First-principles data

r2SCAN gives LaRh₂IrGa₄ intermetallic (R3̄m) a mean Bader charge (La) of 1.48 e, a mean Bader charge (Rh) of -0.85 e, a mean Bader charge (Ir) of -0.99 e and a mean Bader charge (Ga) of 0.30 e.